rSCAN predicts that monoclinic SnGe2Br6 in C2/m, no. 12 has an electron effective mass m* of 0.41 m_e.